First-principles data

According to HSE06+D3, trigonal TeP2O6F2 [No. 147] has a theoretical band-gap energy of 5.13 eV. According to LAK, Th2N2Se [P-3m1] (+1% uniaxial strain along [1-100]) has a theoretical band-gap energy of 1.94 eV. According to DFT-PBEsol, rhombohedral Pb5S3Se2 [No. 166] (-4.5% uniaxial strain along [0001]) has a theoretical band-gap energy of 0.00 eV. At the r2SCAN+rVV10 level, trigonal SnSi3 [No. 156] (on the lattice of GeSi3) shows a theoretical band-gap energy of 0.00 eV.